Computed values

Crystal  Space group  Method  C44 [GPa]  Hill-averaged Poisson ratio  Longitudinal wave velocity of the polycrystalline aggregate [km/s]  Polycrystalline transverse sound velocity [km/s]  Debye temperature from elastic constants [K]
Rh₂PtAl  P4/mmm  PET-OMat-S (machine-learned potential)  129.0  0.342  5.021  2.458  338.3
Nb₂PtAl₃  P6₃/mmc  PET-OMat-S (machine-learned potential)  93.90  0.242  5.982  3.489  458.6